Simulation summary

Compound	Symmetry	Case	Functional	Remark	Result	experimental value
Ga12S2SeTe9	P31m, trigonal	-	HSE06+D3(BJ)-ATM	-	calculated Eg 0.90 eV	-
GeHfO8TiZr	P2, monoclinic	-	revTPSS	doubtful: it includes the strain energy of another functional's geometry	Hf2ZrTiO8–Ge2ZrTiO8 mixing energy (P2 endmembers as reference) 8.251 meV atom⁻¹	-
cotunnite-type calcium hydride (010) surface	Pnma, orthorhombic	slab thickness = 5.3 Å	DFT-PBEsol	-	calculated Eg 3.14 eV	-
CdMgO6SnTi	R3, rhombohedral	-	DFT-PBEsol	-	Cd2TiSnO6–Mg2TiSnO6 mixing energy (R3 endmembers as reference) 6.033 meV atom⁻¹; orientationally averaged effective hole mass (harmonic average) 1.378 m_e	-
CTaTi (11-20) surface	P3m1, trigonal	slab thickness = 7.6 Å	DFT-PBEsol	-	WF 3.43 eV	-
HfZrCN	R3m	(11-20) surface, 8.1 Å film	DFT (r2SCAN)	doubtful: it includes the strain energy of another functional's geometry	surface formation energy 3.29 J m⁻²	-
HfZrTi2O8	C222	-	DFT (LDA)	-	highest Γ-point phonon frequency of the simulation cell 862.2 cm⁻¹	-
SnSiO4	I-4	(100) surface, 5.3 Å film	PBE+D3(BJ)	doubtful: it includes the strain energy of another functional's geometry	surface formation energy 0.69 J m⁻²	-
I4S3Sb4Se	Pm, monoclinic	-	PBE+D3(BJ)	-	ΔHf -0.54 eV/atom	-
CoHf3Hg2Y3	Amm2, orthorhombic	Co_Hg^{0} defect, calculated in a cell of 27 atoms	DFT-PBEsol	-	electronic DOS in a window of about ±0.4 eV centered on the Fermi energy 1.158 states/eV per atom	-
GaGeLi (11-20) surface	P63mc, hexagonal	slab thickness = 4.2 Å	SCAN	-	ionisation energy 3.71 eV	-
Ge3SeSn2Te4	Cm, monoclinic	-	DFT-PBE	-	VRH shear modulus G 17.85 GPa; E_VRH 44.35 GPa; VRH Poisson's ratio 0.243; aggregate compressional wave velocity VP 3.029 km s⁻¹; isotropic aggregate VS 1.766 km s⁻¹; Debye temperature (elastic) 187.0 K	-
ZrMoSe2Te2	Pm	sheet, 2 layers	r²SCAN+rVV10	doubtful	cleaving energy 0.37 J m⁻²	-
S3SeSnZr	P3m1, trigonal	Sb_Se defect, 1 of 4 replaced	r²SCAN+D3(BJ)	-	unit-cell edge length a 3.695 angstrom; unit-cell edge length c 12.15 angstrom; mean distance between the dopant and its 3 nearest neighbours 2.899 angstrom; atomic volume change ΔΩ/Ω0 1.364 %	-
zirconium(IV) chloride	P2/c, monoclinic	-	MACE-MPA-0+D3(BJ) (machine-learned potential)	-	ΔHf -2.01 eV/atom	formation enthalpy -982.6 kJ/mol (298 K)
N5Sc3Y2	C2/m, monoclinic	V_Sc^{0} defect (site 2 of 2), calculated in a cell of 30 atoms	DFT-PBE	-	average outward breathing displacement of the defect's nearest neighbours 0.207 angstrom; maximum atomic displacement in the host lattice 0.256 angstrom	-